With SCAN, we obtain for CuNiMn₂Sb₂ in R3m, rhombohedral a net magnetic moment μ of 1.5 μ_B/atom.

With GGA-PBEsol, we obtain for AuNi₇ in Fm3̄m, cubic (fixed CuNi₇ cell) a net magnetic moment μ of 0.5 μ_B/atom.

With PBE+D3(BJ), we obtain for SnVSe₄ in P3̄m1, trigonal a net magnetic moment μ of 0.2 μ_B/atom.

Calculations on VOCl in P2/c with DFT-LDA yield a net magnetic moment μ of 0.0 μ_B/atom.